* the reaction Al(CH3)3* → Al(CH3)2* + CH3* on Mo(110) precovered with 10.7 F per nm², 1.12 nm² cell: harmonic transition-state theory on RPBE//rev-vdW-DF2 (remark: the layer has a lower arrangement that the search missed; the saddle has no imaginary mode on a rigid slab; the layer rearranges into a higher form than its reference, and a lower one may exist; may be too fast, as any rise to the separated fragments isn't counted) log10(reaction probability per collision from the gas) at 300 °C, site blocking by the layer ignored -7.3